{"formula": "tetragonal CoAgAl2", "sg": "P4/mmm, #123", "xc": "DFT-LDA", "remark": "doubtful: it includes the strain energy of another functional's geometry", "formation enthalpy [eV atom⁻¹]": -0.4}
{"formula": "Ta2CAl", "sg": "R-3m", "xc": "GGA-PBE", "remark": "doubtful: it includes the strain energy of another functional's geometry", "formation enthalpy [eV atom⁻¹]": -0.4}
{"formula": "rhombohedral LiAgBi2O6", "sg": "R3, #146", "xc": "SevenNet-l3i5 (machine-learned potential)", "formation enthalpy [eV atom⁻¹]": -0.9}
{"formula": "YInH6O6", "sg": "P-6", "xc": "SevenNet-l3i5+D3(BJ) (machine-learned potential)", "formation enthalpy [eV atom⁻¹]": -1.6}
{"formula": "Ni2AuAlSb2", "sg": "R3m", "xc": "DFT-LDA", "remark": "doubtful: it includes the strain energy of another functional's geometry", "formation enthalpy [eV atom⁻¹]": -0.2}
{"formula": "pyrite-type MgF2", "xc": "r²SCAN", "formation enthalpy [eV atom⁻¹]": -3.8, "measured": "MgF2 (P42/mnm): formation enthalpy = -1123.4 kJ/mol (298 K)"}
{"formula": "rhombohedral BiSbSTe2", "sg": "R3m, #160", "xc": "MS2", "remark": "doubtful: it includes the strain energy of another functional's geometry", "formation enthalpy [eV atom⁻¹]": -0.2}
{"formula": "tetragonal CrAu4", "sg": "I4/m, #87", "xc": "GGA-PBE", "formation enthalpy [eV atom⁻¹]": 0.0}
{"formula": "BiSbSe3", "sg": "R3m", "case": "sheet, 1 layer", "xc": "DFT-LDA", "formation enthalpy [eV atom⁻¹]": -0.3}
{"formula": "monoclinic HfZrSi2", "sg": "P21/m, #11", "xc": "MACE-MPA-0 (machine-learned potential)", "formation enthalpy [eV atom⁻¹]": -0.9}
{"formula": "hexagonal BAs", "sg": "P63/mmc, #194", "case": "2D sheet, 1 layer", "xc": "DFT-LDA", "formation enthalpy [eV atom⁻¹]": 0.5}
{"formula": "hexagonal NaCuAs", "sg": "P63/mmc, #194", "xc": "GGA-PBE", "formation enthalpy [eV atom⁻¹]": -0.2}
{"formula": "CuPt-ordered Ga2PAs", "sg": "R3m", "xc": "PET-OMat-S (machine-learned potential)", "formation enthalpy [eV atom⁻¹]": -0.4}
{"formula": "monoclinic FeAsS", "sg": "P21/c, #14", "xc": "MACE-MPA-0 (machine-learned potential)", "formation enthalpy [eV atom⁻¹]": -0.5}
{"formula": "hexagonal Ga2TeSe", "sg": "P-6m2, #187", "xc": "optB88-vdW", "remark": "doubtful: it includes the strain energy of another functional's geometry", "formation enthalpy [eV atom⁻¹]": -0.4}
{"formula": "monoclinic Hf2SnS6", "sg": "C2/m, #12", "xc": "GGA-PBEsol", "remark": "doubtful: it includes the strain energy of another functional's geometry", "formation enthalpy [eV atom⁻¹]": -1.2}
{"formula": "orthorhombic Mg3CdH8", "sg": "Cmmm, #65", "xc": "GGA-PBEsol", "formation enthalpy [eV atom⁻¹]": -0.1}
{"formula": "monoclinic Ga6N5P", "sg": "Cm, #8", "xc": "GGA-PBEsol", "formation enthalpy [eV atom⁻¹]": -0.4}
{"formula": "orthorhombic Zr2TaRuO8", "sg": "Imm2, #44", "xc": "SevenNet-0 (machine-learned potential)", "formation enthalpy [eV atom⁻¹]": -2.6}
{"formula": "In3Ga2Al3N8", "sg": "Cm", "xc": "vdW-DF", "formation enthalpy [eV atom⁻¹]": -0.7}
{"formula": "monoclinic Sn6Ge8SiC5", "sg": "Pm, #6", "xc": "DFT-LDA", "formation enthalpy [eV atom⁻¹]": 0.7}
{"formula": "monoclinic In3Ga3As2P3Sb", "sg": "Pm, #6", "xc": "DFT-LDA", "remark": "doubtful: it includes the strain energy of another functional's geometry", "formation enthalpy [eV atom⁻¹]": -0.2}
{"formula": "monoclinic Sn4S5Te2Se", "sg": "Cm, #8", "xc": "r²SCAN", "formation enthalpy [eV atom⁻¹]": -0.4}
{"formula": "Sn2Ge6S3Se5", "sg": "Pm", "xc": "rev-vdW-DF2", "formation enthalpy [eV atom⁻¹]": -0.3}
{"formula": "rhombohedral ZnSnTe3", "sg": "R3m, #160", "xc": "GGA-PBEsol", "formation enthalpy [eV atom⁻¹]": -0.2}
{"formula": "orthorhombic Ta2W2CN3", "sg": "Imm2, #44", "xc": "PET-OMat-S (machine-learned potential)", "formation enthalpy [eV atom⁻¹]": -0.7}
{"formula": "monoclinic Sn2STe3", "sg": "P2/m, #10", "xc": "LAK", "remark": "doubtful: it includes the strain energy of another functional's geometry", "formation enthalpy [eV atom⁻¹]": 0.0}
{"formula": "cubic Tl6TaNbSe8", "sg": "P-43m, #215", "xc": "GGA-PBEsol", "formation enthalpy [eV atom⁻¹]": -0.5}
{"formula": "triclinic InGaSc2Al4O12", "sg": "P-1, #2", "xc": "MACE-MPA-0 (machine-learned potential)", "formation enthalpy [eV atom⁻¹]": -2.8}
{"formula": "GeSi2C2Sn", "sg": "I-4m2", "xc": "r²SCAN", "formation enthalpy [eV atom⁻¹]": 0.4}
{"formula": "monoclinic Sb4SeTe5", "sg": "P2/m, #10", "xc": "r2SCAN+D3(BJ)", "formation enthalpy [eV atom⁻¹]": -0.2}
{"formula": "C54 TiSi2", "xc": "r²SCAN", "remark": "doubtful: it includes the strain energy of another functional's geometry", "formation enthalpy [eV atom⁻¹]": -0.5, "measured": "formation enthalpy = -42.9 kcal/mol (orthorhombic)"}